DFT results

According to DFT (PBEsol), SnCSi [C2/m, no. 12] has an average volume per atom of 17 Å^3/atom.